Calculated properties

rutile SnO2 (space group P42/mnm), Pd on Sn's site, charge +1, spin 1/2, about C2v symmetry, nucleus: Sn with 6 O at 2.06 to 2.07 Å, 3.71 Å from the atom with the most spin, mean of 2 alike; DFT-HSE06; spin density integrated over the atom's Voronoi cell 0.000 electrons
3C-SiC (space group F-43m), Mn on Si's site, 3C polytype, charge -1, spin 2, about Cs symmetry, nucleus: Si with 4 C at 1.86 to 1.90 Å, 3.07 Å from the atom with the most spin, mean of 4 alike, the lower in isotropic coupling's size of 2 such; DFT-HSE06; spin density integrated over the atom's Voronoi cell 0.014 electrons; Ns↑ − Ns↓ in the atom's PAW sphere 0.003 electrons; net p-electron spin within the atom's projector augmented-wave sphere 0.004 electrons; d contribution to the site's PAW-sphere spin magnetisation 0.001 electrons
gallium mononitride, manganese dopant on a gallium site neighboring an indium dopant on a gallium site (MnGa–InGa), charge 0, spin 2, about Cs symmetry, nucleus: Mn with 4 N at 1.92 to 2.03 Å, part of the defect and with the most spin; r2SCAN on HSE06 geometries; spin density integrated over the atom's Voronoi cell 3.697 electrons
monoclinic hafnium(IV) oxide, niobium dopant on a hafnium site neighboring a nitrogen dopant on an oxygen site (NbHf–NO), charge +1, spin 1/2, on the O site with 3 Hf at a mean 2.08 Å, about C1 symmetry, nucleus: Hf with 6 O at 2.02 to 2.25 Å and 1 N at 2.23 Å, 2.23 Å from the atom with the most spin; r2SCAN on HSE06 geometries (remark: this charge is never the stable one); spin density integrated over the atom's Voronoi cell -0.007 electrons